Simulation summary

Co3Pd, (0001) film, about 8 Å thick, with W for the outermost Pd / HSE06 (remark: doubtful) / vacuum work function 4.98 eV
ZrCo2P2, (100)-oriented slab, ~7 Å thick, indexed on the ordered crystal's axes, outermost Co replaced by Ni / HSE06 / vacuum work function 4.49 eV
Y4CoCu3 (space group Pmm2), point defect Mn_Co, site fraction 1/4 / r2SCAN+rVV10 / average DOS within approximately ±0.4 eV of the Fermi level 0.785 states/eV per atom / near-EF spin polarization -12.40 % / cell spin magnetic moment 4.345 Bohr magnetons / max. atomic spin moment ms 3.850 Bohr magnetons
NbRuAu(100) surface (space group Cmcm), film thickness 9.2 Å / PBEsol / average DOS within approximately ±0.2 eV of the Fermi level 0.863 states/eV per atom
TaV2W3 (space group P4/mmm) / r2SCAN+D3(BJ)-ATM / average DOS within approximately ±0.4 eV of the Fermi level 0.795 states/eV per atom
MnCo4Ni4(100) surface (space group I4/mmm), film thickness 11.1 Å / r2SCAN / magnetic moment per atom 1.56 μB per atom
Hf2ZrN(100) surface (space group Pnna), film thickness 11.1 Å / HSE06 (remark: doubtful: it includes the strain energy of another functional's geometry) / surface energy 2.73 J/m2
Ta6Nb(10-10) surface (space group R-3), film thickness 10.6 Å / PBEsol / vacuum work function 4.45 eV
Hf4SnC2Bi (space group P-6m2), Ga substituting for Sn, 1 in 4 / vdW-DF3-opt2 / average DOS within approximately ±0.4 eV of the Fermi level 0.396 states/eV per atom
SrCu7O12 (space group Im-3), C substituting for O, 1 in 24 / LDA / average DOS within approximately ±0.4 eV of the Fermi level 0.672 states/eV per atom
Ca2MgCu4 (space group I4/mcm), point defect Cd_Mg, site fraction 1/4 / SevenNet-0 (machine-learned potential) / substitution energy 0.02 eV
Ti3Nb3Si4 (space group Amm2), point defect V_Ti^{0} (6-fold site), 30-atom supercell / PBEsol / average DOS within approximately ±0.4 eV of the Fermi level 0.559 states/eV per atom
W3GeSi5 (space group I4mm) / PET-MAD-S 1.6 (machine-learned potential) / Hill-averaged shear modulus GH 170.5 GPa / isotropic Young's modulus in the Voigt–Reuss–Hill (VRH) scheme 396.7 GPa / c11 366.0 GPa / c12 112.2 GPa / c13 87.76 GPa / c33 467.0 GPa
hexagonal rubidium hexafluorogermanate (space group P63mc) / DD-r2SCANH / calculated largest gap near EF 12.85 eV / calculated energy gap between occupied and unoccupied states 12.85 eV
ordered Hf0.5Zr0.5NiGe2 (space group P4mm), point defect Mn_Ni, site fraction 1/8 / HSE06 / substitution energy 2.13 eV
Pb3SSe2 (space group C2/m) / HSE06 / unit cell dimension a 7.476 Å / unit-cell edge length b 12.95 Å / unit-cell edge length c 4.311 Å / density 7.903 g/cm^3 / average distance from each atom to its closest neighbor 3.025 Å / mean bond length at the Se site for 6-fold coordination 3.071 Å
ordered W0.5Mo0.5(010) surface (space group Cmme), film thickness 6.7 Å / optB88-vdW / average DOS within approximately ±0.2 eV of the Fermi level 0.982 states/eV per atom
CaSn2Se3 (space group C2/m) / HISS / calculated Eg 0.92 eV
WSi (space group P4/nmm), point defect Bi_Si, site fraction 1/16 / r2SCAN+SOC / substitution energy 4.42 eV
CsSnF2Br (space group Cm), (010) surface, 10.7 Å film / HSE06 / calculated Eg 4.06 eV
Cs3ClBr2 (space group P-3m1) / PET-MAD-S 1.6+D3(BJ) (machine-learned potential) (remark: without LO-TO splitting) / highest Γ-point phonon frequency 129 1/cm
dihafnium sulfide(11-20) surface (space group P-3m1), film thickness 5.1 Å / r2SCAN+SOC (remark: doubtful: it includes the strain energy of another functional's geometry) / surface energy 1.82 J/m2
NbMn2 Laves phase(10-10) surface, film thickness 8.2 Å / HSE06 / calculated Eg 0.00 eV
In2Al5As6Sb (space group Cm), point defect As_In^{0} (next to 1 As and 3 Sb), pure-element reservoirs, 42-atom supercell / HSE06 (remark: doubtful: it includes the strain energy of another functional's geometry) / ΔEf 0.77 eV
Ni3Cu4 (space group C2/m) / PBEsol+SOC / magnetic moment per atom 0.06 μB per atom
KLuO2 (space group R-3m), (11-20) surface, 10.1 Å film / HSE06 / surface energy 1.18 J/m2
YIrZn (space group P31m), Cu substituting for Zn, 1 in 9 / r2SCAN / substitution energy 0.64 eV
alpha-copper(II) orthovanadate, point defect Be_Cu (5-fold site), site fraction 1/6 / PBEsol (remark: doubtful) / substitution energy -3.63 eV
Cd4HgSSe4 (space group Imm2), (100) surface, 8.6 Å film / Stillinger-Weber (force field) / surface energy 0.75 J/m2
V5Cr3, (110)-oriented slab, thickness t ≈ 8 Å / r2SCAN / average DOS within approximately ±0.2 eV of the Fermi level 1.028 states/eV per atom
SnSi2N4 (space group Cc), point defect Li_i^{0}, pure-element reservoirs, 28-atom supercell / r2SCAN / ΔEf 1.61 eV
MgTaIrZn(110) surface (space group F-43m), film thickness 13.3 Å / r2SCAN+SOC / surface energy 1.86 J/m2